Pd2ZrF8 (I422), no spin / r²SCAN / calculated E$_{g}$^dir: 1.07 eV